DFT results

zinc-blende ZnSe, Sb substituting for Se, defect charge of -1 | HSE06 hybrid DFT | onsite force constant Φii of the antimony atom along any direction: 11.9 eV/Å²